Simulation summary

formula, space group, method, volume per atom [A^3/atom]
Sr2CdP2, Cmc21, r2SCAN+rVV10, 27
Ta₃Fe₈Pt, R3m, r²SCAN, 13